DFT results

Within rev-vdW-DF2, the reaction Mo(N(CH3)2)4(g) + 20/3 O3(g) → Mo(s) + 8 CO2(g) + 12 H2(g) + 4 NO(g) (remark: this method missed its lab check, putting depositions too far uphill) is found to have an electronic reaction energy of -33.74 eV, a reaction free energy with each gas at 1 bar (200 °C) of -45.89 eV, a reaction free energy with each gas at 1 bar (300 °C) of -47.97 eV and a reaction free energy with each gas at 1 bar (400 °C) of -50.06 eV.
the reaction 3 IrF6(g) + 19/6 Si3H8(g) → Ir3Si5(s) + 9/2 SiF4(g) + 38/3 H2(g) was studied in optB88-vdW//rev-vdW-DF2 (remark: this method missed its lab check, putting depositions too far uphill), where its electronic reaction energy equals -46.68 eV, its reaction free energy with each gas at 1 bar (200 °C) equals -52.06 eV, its reaction free energy with each gas at 1 bar (300 °C) equals -53.07 eV and its reaction free energy with each gas at 1 bar (400 °C) equals -54.11 eV.
the reaction Rh(hfac)(CO)2(g) + 2 CH3CH2OH(g) → Rh(s) + 2 CH2CO(g) + 3/2 C2H2(g) + 4 CO(g) + 6 HF(g) (hfac: hexafluoroacetylacetonate) was studied in optB88-vdW//rev-vdW-DF2 (remark: this method missed its lab check, putting depositions too far uphill), where its electronic reaction energy equals 7.86 eV, its reaction free energy with each gas at 1 bar (200 °C) equals -0.76 eV, its reaction free energy with each gas at 1 bar (300 °C) equals -2.37 eV and its reaction free energy with each gas at 1 bar (400 °C) equals -3.97 eV.
Within r2SCAN+rVV10//rev-vdW-DF2, the reaction Ru(tmm)(CO)3(g) + H2(g) → Ru(s) + 2 C2H4(g) + 3 CO(g) (tmm: trimethylenemethane) (remark: this method missed its lab check, putting depositions too far uphill) is found to have an electronic reaction energy of 2.90 eV, a reaction free energy with each gas at 1 bar (200 °C) of 0.52 eV, a reaction free energy with each gas at 1 bar (300 °C) of 0.04 eV and a reaction free energy with each gas at 1 bar (400 °C) of -0.43 eV.
the reaction MoH2Cp2(g) + 3 SiH2I2(g) → MoSi2(s) + SiI2(g) + 5 C2H2(g) + 4 H2(g) + 4 I(g) was studied in rev-vdW-DF2 (remark: this method missed its lab check, putting depositions too far uphill), where its electronic reaction energy equals 17.34 eV, its reaction free energy with each gas at 1 bar (200 °C) equals 10.38 eV, its reaction free energy with each gas at 1 bar (300 °C) equals 9.06 eV and its reaction free energy with each gas at 1 bar (400 °C) equals 7.72 eV.
the reaction RuH2(PF3)4(g) + SiCl4(g) + H2(g) → RuSi(s) + 4 PF3(g) + 4 HCl(g) was studied in rev-vdW-DF2 (remark: this method missed its lab check, putting depositions too far uphill), where its electronic reaction energy equals 3.89 eV, its reaction free energy with each gas at 1 bar (200 °C) equals -0.07 eV, its reaction free energy with each gas at 1 bar (300 °C) equals -0.84 eV and its reaction free energy with each gas at 1 bar (400 °C) equals -1.59 eV.
Within rev-vdW-DF2, the reaction 69/4 Mo3Si(s) + Mo(C6H6)2(g) → 23/4 Mo5Si3(s) + 12 Mo2C(s) + 6 H2(g) (remark: this method missed its lab check, putting depositions too far uphill) is found to have an electronic reaction energy of -4.73 eV, a reaction free energy with each gas at 1 bar (200 °C) of -9.31 eV, a reaction free energy with each gas at 1 bar (300 °C) of -9.95 eV and a reaction free energy with each gas at 1 bar (400 °C) of -10.61 eV.
Within optB88-vdW//rev-vdW-DF2, the reaction 4 RuAl(s) + Ru(acac)3(g) → 2 Al2O3(s) + 5 Ru(s) + 39/4 C(s) + 21/4 CH4(g) (acac: acetylacetonate) (remark: this method missed its lab check, putting depositions too far uphill) is found to have an electronic reaction energy of -20.87 eV, a reaction free energy with each gas at 1 bar (200 °C) of -22.78 eV, a reaction free energy with each gas at 1 bar (300 °C) of -23.10 eV and a reaction free energy with each gas at 1 bar (400 °C) of -23.39 eV.
Within optB88-vdW//rev-vdW-DF2, the reaction TaBr5(g) + 3/2 Si3H8(g) → TaSi2(s) + 5/2 SiBr2(g) + 6 H2(g) (remark: this method missed its lab check, putting depositions too far uphill) is found to have an electronic reaction energy of 1.93 eV, a reaction free energy with each gas at 1 bar (200 °C) of -1.72 eV, a reaction free energy with each gas at 1 bar (300 °C) of -2.40 eV and a reaction free energy with each gas at 1 bar (400 °C) of -3.09 eV.
Within optB88-vdW//rev-vdW-DF2, the reaction TiF₄(g) + 4 SiH₃N(CH₃)₂(g) → TiSi₂(s) + 4 CH₃NCH₂(g) + 2 SiF₂(g) + 8 H₂(g) (remark: this method missed its lab check, putting depositions too far uphill) is found to have an electronic reaction energy of 7.79 eV, a reaction free energy with each gas at 1 bar (200 °C) of 1.35 eV, a reaction free energy with each gas at 1 bar (300 °C) of 0.22 eV and a reaction free energy with each gas at 1 bar (400 °C) of -0.92 eV.
the reaction ScCp3(g) + 3 Al(CH3)3(g) → Al3Sc(s) + 24/5 CpH(g) + 33/5 H2(g) was studied in r2SCAN+rVV10//rev-vdW-DF2 (remark: this method missed its lab check, putting depositions too far uphill), where its electronic reaction energy equals 7.31 eV, its reaction free energy with each gas at 1 bar (200 °C) equals 2.78 eV, its reaction free energy with each gas at 1 bar (300 °C) equals 2.06 eV and its reaction free energy with each gas at 1 bar (400 °C) equals 1.34 eV.
Within rev-vdW-DF2, the reaction 7 AlH3(N(CH3)3)(g) + TiF4(g) → Al3Ti(s) + 4 AlH2F(g) + 7 N(CH3)3(g) + 13/2 H2(g) (remark: this method missed its lab check, putting depositions too far uphill) is found to have an electronic reaction energy of 2.47 eV, a reaction free energy with each gas at 1 bar (200 °C) of -4.04 eV, a reaction free energy with each gas at 1 bar (300 °C) of -5.27 eV and a reaction free energy with each gas at 1 bar (400 °C) of -6.50 eV.
Within optB88-vdW//rev-vdW-DF2, the reaction Ni(iPr-amd)2(g) + 4 SiH2I2(g) → NiSi2(s) + 2 CH3CH(CH3)NC(CH3)NC(CH3)CH3(g) + 2 SiI4(g) + 5 H2(g) (iPr-amd: N,N'-diisopropylacetamidinate) (remark: this method missed its lab check, putting depositions too far uphill) is found to have an electronic reaction energy of -0.25 eV, a reaction free energy with each gas at 1 bar (200 °C) of -2.98 eV, a reaction free energy with each gas at 1 bar (300 °C) of -3.45 eV and a reaction free energy with each gas at 1 bar (400 °C) of -3.94 eV.
the reaction Ru(dmbd)(CO)3(g) + 6 Al(CH3)3(g) → RuAl6(s) + dmbd(g) + 3 CO(g) + 18 CH3(g) (dmbd: 2,3-dimethylbutadiene) was studied in r2SCAN+rVV10//rev-vdW-DF2 (remark: this method missed its lab check, putting depositions too far uphill), where its electronic reaction energy equals 29.85 eV, its reaction free energy with each gas at 1 bar (200 °C) equals 18.62 eV, its reaction free energy with each gas at 1 bar (300 °C) equals 16.63 eV and its reaction free energy with each gas at 1 bar (400 °C) equals 14.67 eV.
the reaction IrCp(CO)2(g) + 1/2 HCHO(g) → Ir(s) + CpH(g) + 5/2 CO(g) was studied in optB88-vdW//rev-vdW-DF2 (remark: this method missed its lab check, putting depositions too far uphill), where its electronic reaction energy equals 1.30 eV, its reaction free energy with each gas at 1 bar (200 °C) equals -0.21 eV, its reaction free energy with each gas at 1 bar (300 °C) equals -0.50 eV and its reaction free energy with each gas at 1 bar (400 °C) equals -0.78 eV.
the reaction Co(iPr-dad)2(g) + SiH3CH3(g) → CoSi(s) + 2 CH3CH(CH3)NCCHNC(CH3)CH3(g) + 1/2 C2H4(g) + 4 H2(g) (iPr-dad: 1,4-diisopropyl-1,4-diazabutadiene) was studied in optB88-vdW//rev-vdW-DF2 (remark: this method missed its lab check, putting depositions too far uphill), where its electronic reaction energy equals 3.58 eV, its reaction free energy with each gas at 1 bar (200 °C) equals -0.28 eV, its reaction free energy with each gas at 1 bar (300 °C) equals -0.94 eV and its reaction free energy with each gas at 1 bar (400 °C) equals -1.61 eV.